* homogeneous gas-phase conversion of Ir(acac)(CO)2 and BCl3 into IrCl(CO)2 and BCl2OC(CH3)(CHC(CH3)(O)) by exchange of ligands, acac: acetylacetonate: transition-state theory with Eckart tunneling on PBE0-D3(BJ)//ωB97X-D3(BJ) (remark: not checked against measurements; overstated, as the saddle lies below the reactants) common logarithm of the high-pressure limiting rate coefficient in cm³ molecule⁻¹ s⁻¹ at 100 °C -15.7, common logarithm of the high-pressure limiting rate coefficient in cm³ molecule⁻¹ s⁻¹ at 200 °C -15.6, common logarithm of the high-pressure limiting rate coefficient in cm³ molecule⁻¹ s⁻¹ at 300 °C -15.5, common logarithm of the high-pressure limiting rate coefficient in cm³ molecule⁻¹ s⁻¹ at 400 °C -15.5
* gas-phase DEA channel AlCl2(OH) + e⁻ → AlCl2 + OH⁻: B2GP-PLYP-D3(BJ)//ωB97X-D3(BJ) (remark: not checked against measurements) Eth (thermochemical, 0 K) 3.65 eV
* ZnInGaO4 [No. 160], magnesium incorporated on the gallium sublattice (Mg_Ga), ordered model, charge -1: HSE06 on-site spring constant k_min of magnesium in the most compliant direction 11.7 eV/Å², middle eigenvalue of the on-site force-constant matrix of Mg 13.5 eV/Å², Mg self-force constant along the stiffest principal axis 13.5 eV/Å²
* Al in place of one Ni atom 4.2 Å below the Al/Ni-terminated NiAl(110) surface: rev-vdW-DF2 Al z-coordinate relative to the top atoms of the clean slab (positive towards vacuum) -4.08 angstrom, Al displacement from the ideal lattice site 0.07 angstrom, distance from the Al atom to its nearest Al neighbor 2.59 angstrom, shortest Al–Ni distance 2.73 angstrom, Bader charge of the aluminum atom 0.11 e, max. host atom displacement 0.19 angstrom
* tetragonal (P42/nmc) ZrO2 with Ge on 6.25% of the cation sites, clamped to the polar phase's (001) plane at -1% biaxial strain, in its own lowest orientation, one quasi-random Zr30Ge2O64 cell: r2SCAN (remark: not checked against measurements) calculated band gap (counting any defect levels) 4.75 eV
* Si vacancy with added 3 H near the interface of SiO2 on Si(001) (model 3), 3.4 Å into the Si from interface 1: HSE06 (remark: one site in one model; this method missed its lab check) 29Si isotropic hyperfine interaction at the main spin-bearing atom, charge state 0 -295.3 MHz
* bare (111)-oriented aluminum surface, surface Al atom (bonded to 2 Al, and to 2 O and Cl of the adsorbate; 1.2 Å above the adsorbate-free surface's top heavy atom) beside reacted MoO2Cl2 (split into ClMo (on Al), 2 × O (on Al) and Cl (on Al)), coverage 0.91 per nm²: r2SCAN on r2SCAN+rVV10 geometries (remark: other products may be lower) Bader atomic charge q(Al) in the electronic ground state 1.64 e, Bader charge on Al in the core-hole state, including the charge of the hole 1.26 e
* the aqueous cleavage of the Si-Si bond of SiH(SiH3)2-SiH3 (a cluster model of silicon) by water (helped by HF), 3 further explicit waters, etchant at 1 mol/L, direct path with no adduct: LC-ωPBE-D3(BJ)/SMD//B3LYP-D4 (remark: this method missed its lab check) Gibbs free energy of the reactant complex relative to the separated reactants at 25 °C 28.6 kJ mol⁻¹, relative free energy of the TS (Si-O formation, Si-Si cleavage and 5 H transfers, separated reactants = 0, 25 °C) 162.9 kJ mol⁻¹, ΔG(separated reactants → product complex) at 25 °C -13.8 kJ mol⁻¹
* a free-standing (-101) film of 8 cation layers cut from monoclinic (P21/c) HfO2, with 3 HCl taken up on each face per 35 Å² cell: PBEsol on r2SCAN+rVV10 geometries (remark: not checked against measurements) surface energy σ (mean of both faces, relative to the crystal and free HCl at 0 K) -0.18 J m⁻², energy above the monoclinic bulk (space group P21/c), with HCl referenced to the free molecule at 0 K -47.8 meV per cation, ΔE per adsorbed HCl with respect to the clean film (negative when adsorption is favored) -1.207 eV
* loss of a neutral Al atom on electron ionization of gaseous Al(NCO) to leave NCO⁺ and 2 free electrons: B2GP-PLYP-D3(BJ)//ωB97X-D3(BJ) (remark: not checked against measurements) Eth (thermochemical, 0 K) 17.09 eV
* gaseous SiCl(OSiH3), name: chloro(siloxo)silicon: ωB97M-V//ωB97X-D3(BJ) multiplicity of the most stable spin state 1
* one C atom filling a monovacancy 4.4 Å beneath the Mo(110) surface, C relaxes off the site: r2SCAN+rVV10 on rescaled rev-vdW-DF2 geometries (remark: the same calculation in rev-vdW-DF2 missed its lab check on pure metals) E_sub (C from CH4(g) − 2 H2(g), Mo to Mo(s)) 4.13 eV